DFT results

HSE06 on r2SCAN geometries gives an O atom (bonded to 3 Ga; 3.39 Å from the defect) at interstitial H (charge +1; as a hydroxyl; nearest metals Ga at 2.4 Å, Ga at 2.5 Å, Ga at 2.7 Å, Ga at 3.0 Å and Ga at 3.5 Å) in Ga$_2$O$_3$ in the amorphous phase (remark: such values missed their lab check; a learned potential made the glass; includes a lasting rearrangement of the glass) a ¹⁷O quadrupole coupling C_Q (eQV_zz/h) of 5.62 MHz.